DFT results

DFT-r2SCAN run on TiTa2C3 in Immm, (011) surface, ending in Ti over C finished: work function = 3.2 eV
DFT-r2SCAN run on CaAs3 in P-1, (100) slab, terminated by As over Ca finished: work function = 4.1 eV
DFT-r2SCAN run on Hf2PdSb3 in P-4m2, (101) slab, terminated by half a layer of Sb over Sb and Pd finished: work function = 4.7 eV
DFT-r2SCAN run on YMnSe3 in Pnma, (100) surface, ending in Se over Y finished: work function = 5.6 eV
DFT-r2SCAN run on Fe6Si in R-3m, (0001) slab, terminated by half a layer of Fe over Si finished: work function = 4.1 eV
DFT-r2SCAN run on ordered Sr0.75Ca0.25FeO3 in Amm2, (011) slab, terminated by half a layer of O over SrCaFe2O2, 4 O and O finished: work function = 5.8 eV
DFT-r2SCAN run on Mn in I-43m, (100) surface, ending in 2 Mn over 2 Mn and 4 Mn finished: work function = 4.2 eV; vs experiment: Mn (I-43m): work function 4.15 eV (clean surface in vacuum)
DFT-r2SCAN run on ScCo6Ge6 in P-62m, (10-10) slab, terminated by ScCo2Ge2 over 2 Ge finished: work function = 4.2 eV
DFT-r2SCAN run on PrTi2Al20 in Fd-3m, (100) slab, terminated by half a layer of Al over 2 Al finished: work function = 4.2 eV
DFT-r2SCAN run on Ba5Ga2Al3Sn in P-6m2, (0001) slab, terminated by half a layer of Ba over BaGa finished: work function = 2.3 eV
r2SCAN+rVV10 run on BaAg2VSe3S in P1, (100) slab, terminated by half a layer of Ba over S finished: work function = 3.4 eV
DFT-r2SCAN run on La8Ir5Pd in I-4, (101) slab, terminated by Ir over La and 2 La finished: work function = 2.8 eV
DFT-r2SCAN run on Y5Sn3 in P63/mcm, (10-10) slab, terminated by Y over Y and Sn finished: work function = 2.9 eV
DFT-r2SCAN run on Y5Mg4Pd in P4/mmm, (001) slab, terminated by Mg over Y, Mg, Y and Pd finished: work function = 3.4 eV
DFT-r2SCAN run on Zr6Pb2O in P4/mnc, (001) slab, terminated by Zr4O over Zr2Pb2 finished: work function = 3.8 eV
DFT-r2SCAN run on Ti2CrRh in P4/mmm, (100) slab, terminated by half a layer of Ti over CrRh finished: work function = 3.5 eV
DFT-r2SCAN run on cubic perovskite BaMoO3 in Pm-3m, (100) slab, terminated by BaO over MoO2 finished: work function = 1.0 eV
DFT-r2SCAN run on C15 LuFe2, (110) slab, terminated by Fe over LuFe finished: work function = 3.8 eV
DFT-r2SCAN run on Zr6Zn5Ga in Immm, (001) slab, terminated by Zr2Zn2 over Zr2Zn2 finished: work function = 4.1 eV
DFT-r2SCAN run on LaRu2Ge2 in I4/mmm, (001) surface, ending in Ge over 2 Ru finished: work function = 5.0 eV
DFT-r2SCAN run on ScPd2Zn2 in C2/m, (110) slab, terminated by Sc over Zn finished: work function = 2.8 eV
DFT-r2SCAN run on Zr5Al3C in P63/mcm, (0001) slab, terminated by C (out of Zr2C) over Zr3Al3 finished: work function = 4.0 eV
DFT-r2SCAN run on Cr3IrN in Pm-3m, (111) slab, terminated by Cr3Ir over N finished: work function = 4.7 eV
DFT-r2SCAN run on DyCuPb in P63mc, (10-12) surface, ending in half a plane of Cu over Pb finished: work function = 3.6 eV